orthorhombic IrSi (Pnma), vacancy-mediated palladium diffusion, replacing silicon, paired with a silicon vacancy, b the shortest and c the longest axis
functional: optB86b-vdW on r²SCAN geometries
remark: not checked against measurements
solute-vacancy binding energy (positive if they attract): 0.43 eV

orthorhombic NiSi (Pnma), vacancy-mediated iridium diffusion, replacing nickel, paired with a nickel vacancy, b the shortest and c the longest axis
functional: DFT-r2SCAN
remark: not checked against measurements
solute-vacancy binding energy (positive if they attract): 0.13 eV

cubic IrAl (Pm-3m), vacancy-mediated rhenium diffusion, substitutional on the Ir site, paired with V_Ir
functional: optB86b-vdW on r²SCAN geometries
remark: not checked against measurements; may not be converged with the cell's size
solute-vacancy binding energy (positive if they attract): -0.17 eV

cubic NiSi2 (Fm-3m), vacancy-mediated copper diffusion, substitutional on the Si site, paired with V_Si
functional: RPBE on r²SCAN geometries
remark: not checked against measurements
solute-vacancy binding energy (positive if they attract): -0.25 eV

cubic NbC (Fm-3m), vacancy-mediated beryllium diffusion, substitutional on the Nb site, paired with V_Nb
functional: PBEsol on r²SCAN geometries
remark: not checked against measurements; the ideal crystal is unstable in this method
solute-vacancy binding energy (positive if they attract): -0.15 eV

Ta (Im-3m), Ca migration by the vacancy mechanism, on Ta's site, paired with a vacancy of Ta
functional: optB86b-vdW on r²SCAN geometries
remark: not checked against measurements; may not be converged with the cell's size
solute-vacancy binding energy (positive if they attract): 1.07 eV

cubic OsAl (Pm-3m), vacancy-mediated iron diffusion, substitutional on the Os site, paired with V_Os
functional: RPBE on r²SCAN geometries
remark: not checked against measurements
solute-vacancy binding energy (positive if they attract): 0.09 eV

hexagonal TiB2 (P6/mmm), vacancy-mediated zirconium diffusion, substitutional on the Ti site, paired with V_Ti
functional: RPBE on r²SCAN geometries
remark: not checked against measurements; may not be converged with the cell's size
solute-vacancy binding energy (positive if they attract): 0.02 eV

tetragonal Ru2Al3 (I4/mmm), vacancy-mediated zinc diffusion, substitutional on the Ru site, paired with V_Ru
functional: DFT-r2SCAN
remark: not checked against measurements
solute-vacancy binding energy (positive if they attract): 0.39 eV

RhAl (Pm-3m), Co migration by the vacancy mechanism, on Rh's site, paired with a vacancy of Rh
functional: PBEsol on r²SCAN geometries
remark: not checked against measurements
solute-vacancy binding energy (positive if they attract): 0.07 eV

cubic NiAl (Pm-3m), vacancy-mediated niobium diffusion, substitutional on the Al site, paired with V_Al
functional: DFT-r2SCAN
remark: not checked against measurements; in the lowest pair an atom of Ni has filled the Al vacancy and left its own site empty
solute-vacancy binding energy (positive if they attract): 0.35 eV

orthorhombic TiSi2 (Fddd), vacancy-mediated potassium diffusion, occupying the Si lattice site, associated with a missing Si atom, lattice constants in the order c > b > a
functional: PBEsol on r²SCAN geometries
remark: not checked against measurements
solute-vacancy binding energy (positive if they attract): 1.70 eV

hexagonal ZrB2 (P6/mmm), vacancy-mediated osmium diffusion, substitutional on the Zr site, paired with V_Zr
functional: optB86b-vdW on r²SCAN geometries
remark: not checked against measurements; may not be converged with the cell's size
solute-vacancy binding energy (positive if they attract): 0.84 eV

HfB2 (P6/mmm), Li migration by the vacancy mechanism, on Hf's site, paired with a vacancy of Hf
functional: optB86b-vdW on r²SCAN geometries
remark: not checked against measurements; may not be converged with the cell's size
solute-vacancy binding energy (positive if they attract): -0.52 eV

cubic ZrC (Fm-3m), vacancy-mediated yttrium diffusion, substitutional on the Zr site, paired with V_Zr
functional: PBEsol on r²SCAN geometries
remark: not checked against measurements
solute-vacancy binding energy (positive if they attract): 0.63 eV

hexagonal Ti2AlN (P63/mmc), vacancy-mediated yttrium diffusion, substitutional on the Al site, paired with V_Al
functional: optB86b-vdW on r²SCAN geometries
remark: not checked against measurements
solute-vacancy binding energy (positive if they attract): 0.40 eV